- interstitial H in amorphous In-Si oxide (In:Si = 5:1), 155-atom sample no. 4, Fermi level at the conduction band minimum, against ½H2: HISS (remark: a learned potential made the glass; not checked against measurements; includes a lasting rearrangement of the glass) minimum E_form over sites (q = -1, hydroxyl next to 2 trapped electrons) -0.21 eV
- H_i defect in amorphous Sn-Zn oxide, cation ratio Sn:Zn = 1:2, 154-atom supercell, sample 2, E_F at the CBM, referenced to ½H2: HISS (remark: a learned potential made the glass; not checked against measurements) minimum E_form over sites (q = -1, non-hydride structures omitted at q = -1) -0.31 eV, minimum E_form over sites (q = -1, hydroxyl next to 2 trapped electrons) -0.95 eV
- an O vacancy in amorphous In-Ga oxide (In:Ga = 1:1), 180-atom sample no. 1, Fermi level at the conduction band minimum, against ½O2: HISS (remark: a learned potential made the glass; not checked against measurements) site-minimum formation energy, charge +2 2.22 eV
- H interstitial in 4:1:1 (In:Sn:Zn) amorphous In-Sn-Zn oxide, 150-atom supercell, sample 4, E_F at the CBM, referenced to ½H2: HSE06 (relaxed in HSE06) (remark: a learned potential made the glass; not checked against measurements; includes a lasting rearrangement of the glass) minimum E_form over sites (q = -1, hydroxyl next to 2 trapped electrons) 0.47 eV
- interstitial H in amorphous In-W-Zn oxide (In:W:Zn = 3:1:2), 155-atom sample no. 6, Fermi level at the conduction band minimum, against ½H2: HSE06 (remark: a learned potential made the glass; not checked against measurements; includes a lasting rearrangement of the glass) minimum E_form over sites (q = -1, hydroxyl next to 2 trapped electrons) -1.20 eV